When an Al-on-Ge substitution (Al_{Ge}) (site 2 of 4) in ordered Sn0.3125Ge0.25Si0.4375 (Pm) (12.5% Al substitution) is calculated with r²SCAN, the a-axis lattice constant is 7.171 Å, the lattice constant b is 4.067 Å, the unit-cell parameter c is 13.75 Å, the mean dopant-site bond length (CN = 4) is 2.507 Å and the atomic volume change ΔΩ/Ω0 is -0.026 %.
We ran r²SCAN on Sr2Cu4ZnSi3 (C222) and found that its a-axis lattice constant is 5.937 Å, its lattice constant b is 5.945 Å and its unit-cell parameter c is 9.896 Å.
We ran r²SCAN on Sc3VO6 (R-3) and found that its a-axis lattice constant is 8.815 Å and its unit-cell parameter c is 10.22 Å.
We ran r²SCAN on Ge5Si (P31m) and found that its a-axis lattice constant is 6.867 Å and its unit-cell parameter c is 6.543 Å.